Calculated properties

1. aqueous-phase [MoO₂F₂(OH)]−, distorted trigonal bipyramidal, singlet: ωB97M-V/SMD//B3LYP-D4 with no outer waters highest occupied molecular orbital (HOMO) energy -10.953 eV, E_LUMO (possibly a diffuse state) -0.016 eV, implicit solvation energy -245.5 kJ/mol, electric dipole moment μ (centre-of-mass origin) 2.92 D
2. bare NiAl(110), surface Al atom (bonded to 6 Ni and 3 Al, and to N of the adsorbate; 0.1 Å above the adsorbate-free surface's top heavy atom) beside intact adsorbed benzotriazole, coverage 1.08 per nm²: r²SCAN on r²SCAN+rVV10 geometries ground-state Bader charge of Al 1.76 e, q_Bader(Al) with the core hole (hole charge included) 0.36 e
3. aqueous conversion of [Ce(C2O4)(OH)(H2O)4] (pentagonal bipyramidal, doublet, ligand bound by 2 carboxyl O) to [Ce(C2O4)(OH)(H2O)5] (dodecahedral, doublet, ligand bound by 2 carboxyl O), balanced by liquid water; ligand, in any protonation state: oxalate: ωB97M-V/SMD//B3LYP-D4 with 12 explicit outer waters and a learned potential's vibrations (remark: not checked against measurements; unsure by about 10 kJ/mol) ΔG° at 25 °C 7.0 kJ/mol
4. Pd (Fm-3m), N trapped at a vacancy, N next to 5 Pd: RPBE on rescaled r²SCAN geometries (remark: not checked against measurements; run without spin, though r2SCAN would give the crystal moments) vacancy trapping energy of interstitial nitrogen neglecting zero-point energy (positive when trapping is favorable) 0.33 eV, E_b(N–vacancy) for interstitial N (positive = bound, incl. r²SCAN ZPE) 0.35 eV
5. gas-phase reaction Ga(OEt)3 + H2O → Ga(OH)(OEt)2 + EtOH: transition-state theory on r²SCAN-D4//PBE0-D3(BJ) (remark: not checked against measurements; the saddle lies below the separated products; the reactants first form a complex; the barrier from the reactants' complex may be much higher; at the collision or kT/h limit) lg(k′/s⁻¹) at 200 °C and 100 Pa coreactant partial pressure, pseudo-first-order 7.0
6. interstitial O in amorphous In-Ga oxide (In:Ga = 1:1), at a site where it rests at charge 0 as a peroxide ion, with O bonded to Ga at 1.93 Å, and O bonded to Ga at 1.87 Å, Ga at 1.91 Å: DD-PBE0 (remark: a learned potential made the glass; not checked against measurements, and a related check on crystals missed; a single hole may be bound too weakly; one site in one model) effective U of the defect -0.37 eV
7. intermediate complex in the gas-phase conversion of RhCl(CO)₂ and SiH₂Cl₂ into Rh(SiHCl₂)(CO)₂ and HCl, singlet, whose only reacting bonds are the old Rh-Cl and the new Rh-Si: ωB97X-D3(BJ) H–Cl distance (bond formed in the reaction) 3.83 angstrom, Mayer bond order for the hydrogen–chlorine bond established in the course of the reaction 0.04
8. N_O in amorphous In-Ga-Zn-O (In:Ga:Zn = 3:2:1), at an O site originally bonded to Ga at 1.97 Å, In at 2.12 Å, In at 2.19 Å, In at 2.22 Å: HSE06 (relaxed in HSE06) (remark: a learned potential made the glass; not checked against measurements, and a related check on crystals missed; the RPA puts such levels lower in energy; one site in one model) (+1/-1) charge transition level below the CBM 0.87 eV